compound; space group; case; theory; result
RuCoCu2Al6; P3m1, trigonal; V_Al⁰ defect (site 4 of 6), 40 atoms per supercell, pure elements as reference; PET-OMat-S (machine-learned potential); energy of formation 2.67 eV
SrMgAg2Zn2; P-3m1, trigonal; -; HSE06 hybrid DFT; average DOS within approximately ±0.2 eV of the Fermi level 0.347 states/eV per atom